Simulation summary

PW91 run on LiAg, film with its surfaces parallel to the (110) planes, about 11 Å thick finished: density of states within about 0.2 eV of the Fermi level = 0.306 states/eV per atom
GGA-PBEsol run on ZrSeTe [P3m1], sheet, 1 layer finished: density of states within about 0.2 eV of the Fermi level = 0.269 states/eV per atom
GGA-PBEsol run on CoMnP2, (010) film, about 10 Å thick (on the ordered crystal's own axes) (remark: doubtful: a missing or small moment may come from starting with too little spin, or none) finished: density of states within about 0.2 eV of the Fermi level = 0.853 states/eV per atom
LDA run on Nb2CN [R-3m, no. 166] finished: density of states within about 0.2 eV of the Fermi level = 0.319 states/eV per atom, mean Fermi velocity = 7.264 10⁵ m/s
GGA-PBE run on (100)-oriented Fe3Co2Pt surface [P2/m, no. 10], 12.6 Å film finished: density of states within about 0.2 eV of the Fermi level = 0.679 states/eV per atom, spin polarisation near the Fermi level = -53.50 %, largest spin moment on one atom = 2.946 μB
r²SCAN run on RuTi [Pm-3m, no. 221] finished: density of states within about 0.2 eV of the Fermi level = 0.228 states/eV per atom, mean Fermi velocity = 7.837 10⁵ m/s
r2SCAN+D3(BJ)-ATM run on MgIn5, film with its surfaces parallel to the (10-10) planes, about 10 Å thick ({11-20} on the underlying hexagonal axes) finished: density of states within about 0.2 eV of the Fermi level = 0.390 states/eV per atom
GGA-PBE run on Fe2CoNi [I-4m2], (100) surface, 3.5 Å film finished: density of states within about 0.2 eV of the Fermi level = 1.015 states/eV per atom, spin polarisation near the Fermi level = -66.27 %, largest spin moment on one atom = 2.936 μB
GGA-PBEsol run on (111)-oriented bcc In surface, 9.7 Å film (remark: doubtful) finished: density of states within about 0.2 eV of the Fermi level = 0.415 states/eV per atom
GGA-PBE run on Nb3Te4 [P63/m], (0001) surface, 3.6 Å film finished: density of states within about 0.2 eV of the Fermi level = 0.762 states/eV per atom
GGA-PBE run on (10-10)-oriented AuCdSn2 surface [P-3m1, no. 164], 11.7 Å film finished: density of states within about 0.2 eV of the Fermi level = 0.380 states/eV per atom
GGA-PBEsol run on (100)-oriented NbWO4 surface [P-42_1m, no. 113], 9.9 Å film (remark: doubtful) finished: density of states within about 0.2 eV of the Fermi level = 0.235 states/eV per atom
GGA-PBEsol run on (111)-oriented L12 VPt3 surface, 6.8 Å film finished: density of states within about 0.2 eV of the Fermi level = 1.349 states/eV per atom, spin polarisation near the Fermi level = 47.86 %, largest spin moment on one atom = 1.427 μB
GGA-PBE run on VW2Si6 [C2/m], (010) surface, 9.0 Å film finished: density of states within about 0.2 eV of the Fermi level = 0.649 states/eV per atom
GGA-PBEsol run on (010)-oriented PdNiGe2 surface [Pmn2_1, no. 31], 16.7 Å film finished: density of states within about 0.2 eV of the Fermi level = 0.413 states/eV per atom
r2SCAN+SOC run on (110)-oriented IrCuAl2 surface [Cmme, no. 67], 6.5 Å film finished: density of states within about 0.2 eV of the Fermi level = 0.471 states/eV per atom
PW91 run on W2Mo [I4/mmm, no. 139] finished: density of states within about 0.2 eV of the Fermi level = 0.522 states/eV per atom
GGA-PBEsol run on (10-10)-oriented Ti2CN surface [R-3m, no. 166], 5.2 Å film finished: density of states within about 0.2 eV of the Fermi level = 0.644 states/eV per atom
GGA-PBEsol run on (001)-oriented Zr2N surface [P4_2/mnm, no. 136], 4.9 Å film finished: density of states within about 0.2 eV of the Fermi level = 0.980 states/eV per atom
GGA-PBEsol run on (110)-oriented IrCoCdSi surface [P4mm, no. 99], 8.0 Å film finished: density of states within about 0.2 eV of the Fermi level = 0.708 states/eV per atom, spin polarisation near the Fermi level = -32.73 %, largest spin moment on one atom = 0.689 μB
LDA run on TiSnSe4 [P2/m], sheet, 2 layers finished: density of states within about 0.2 eV of the Fermi level = 0.233 states/eV per atom
r2SCAN+rVV10 run on (001)-oriented rock salt ZrN surface [Fm-3m, no. 225], 11.4 Å film finished: density of states within about 0.2 eV of the Fermi level = 0.340 states/eV per atom
PBE+U run on (11-20)-oriented anti-CdI2-type Ti2O surface, 8.9 Å film finished: density of states within about 0.2 eV of the Fermi level = 0.707 states/eV per atom
r²SCAN run on TiMo2Si6 [C222], (001) surface, 13.0 Å film finished: density of states within about 0.2 eV of the Fermi level = 0.401 states/eV per atom
LDA run on RuCo2, film with its surfaces parallel to the (100) planes, about 9 Å thick ({10-12} on the underlying hexagonal axes), with Ir for the outermost Co finished: density of states within about 0.2 eV of the Fermi level = 1.508 states/eV per atom, spin polarisation near the Fermi level = -9.29 %, largest spin moment on one atom = 1.344 μB
r²SCAN run on (010)-oriented W2MoCrN4 surface [Cm, no. 8], 5.7 Å film finished: density of states within about 0.2 eV of the Fermi level = 0.399 states/eV per atom, spin polarisation near the Fermi level = 8.63 %, largest spin moment on one atom = 1.579 μB
GGA-PBE run on ZrGa3 [I4/mmm, no. 139] finished: density of states within about 0.2 eV of the Fermi level = 0.291 states/eV per atom, mean Fermi velocity = 7.187 10⁵ m/s
GGA-PBEsol run on (110)-oriented rock salt SnSb surface [Fm-3m, no. 225], 4.3 Å film finished: density of states within about 0.2 eV of the Fermi level = 0.789 states/eV per atom
GGA-PBEsol run on FeCo4 [C2/m, no. 12] finished: density of states within about 0.2 eV of the Fermi level = 0.992 states/eV per atom, spin polarisation near the Fermi level = -64.39 %, largest spin moment on one atom = 2.487 μB
LDA run on (10-10)-oriented AuS surface [P6_3mc, no. 186], 13.2 Å film finished: density of states within about 0.2 eV of the Fermi level = 0.686 states/eV per atom
r²SCAN run on (111)-oriented LuGa3 surface [Pm-3m, no. 221], 7.2 Å film (remark: doubtful) finished: density of states within about 0.2 eV of the Fermi level = 0.480 states/eV per atom
LDA run on (11-20)-oriented Ge2SbAuTe5 surface [P3m1, no. 156], 8.5 Å film finished: density of states within about 0.2 eV of the Fermi level = 0.431 states/eV per atom